Ti$_4$TaFe$_5$ [No. 123] / EAM (force field) / elastic constant C44: 93.01 GPa / Poisson's ratio (Hill average): 0.333 / longitudinal speed of sound in a polycrystal: 5.341 km/s / transverse speed of sound in a polycrystal: 2.670 km/s / elastic Debye temperature: 369.8 K
Ca$_2$AgO$_6$At [No. 146], selenium dopant on an astatine site, on 1 of 4 sublattice sites / PBEsol / substitution energy: -0.71 eV
VSi$_2$ [No. 153], bismuth dopant on a vanadium site, on 1 of 9 sublattice sites / MS-PBEl / density of states within about 0.4 eV of the Fermi level: 0.410 states/eV per atom
Mn2Ga3 [P4/m], (100) surface, 9.0 Å film / r2SCAN / density of states within about 0.2 eV of the Fermi level: 0.481 states/eV per atom / spin polarisation near the Fermi level: -11.45 % / largest spin moment on one atom: 3.916 μB
Ba$_2$AgIn$_2$ [No. 12] / PBEsol (remark: without LO-TO splitting) / top optical phonon: 148 cm-1
YAgOSe [No. 166], bromine dopant on a selenium site, on 1 of 8 sublattice sites / r2SCAN / lattice constant a: 3.924 Å / lattice constant c: 34.08 Å / mean distance from the doped site to its 10 nearest neighbours: 3.202 Å / change in volume per atom: 1.571 %
Ba8GaFe3Se4 [Cm] / PBEsol / net moment: 0.33 μB/atom
Sr2MnNi3Ge4 [C222], Zn substituting for Ni (5-fold site), 1 in 9 / WC (remark: doubtful: it includes the strain energy of another functional's geometry) / substitution energy: 0.41 eV
Au$_2$Cu$_2$Sn$_3$Bi [No. 156], (11-20) facet, 10.7-Å-thick slab / HSE06 / calculated band gap: 0.00 eV
YPtAg$_2$ [No. 139] / r2SCAN / lattice constant a: 4.048 Å / lattice constant c: 9.201 Å / density: 11.01 g/cm³ / mean distance to the nearest neighbour: 2.862 Å / shortest distance between two atoms: 2.862 Å
SrPd2InSn, (100) film, about 9 Å thick (on the ordered crystal's own axes), with Pb for the outermost Sn / PBEsol / mean distance to the nearest neighbour: 2.745 Å / height between the outermost atoms: 8.103 Å / distance from a replaced site to the nearest atom of the rest of the film: 2.722 Å
Zr$_5$GaCd$_2$ [No. 140] / PET-OMat-S (machine-learned potential) / energy of formation: -0.18 eV/atom
Zr4Zn2In5 [P2/m], neutral Zn interstitial, 33-atom cell / optPBE-vdW / density of states within about 0.4 eV of the Fermi level: 0.412 states/eV per atom
Ti$_3$Al$_2$ [No. 12] / PBEsol / lattice constant a: 7.721 Å / lattice constant b: 4.461 Å / lattice constant c: 5.324 Å / density: 4.085 g/cm³ / mean distance to the nearest neighbour: 2.688 Å / mean distance from Al to its 14 nearest neighbours: 2.941 Å
ZnTeMoO$_6$ [No. 18], ultrathin sheet, 2L / rVV10 / cleavage energy: 0.57 J/m2
BaSrTiRuO$_6$ [No. 216] / PBEsol / energy of formation: -2.57 eV/atom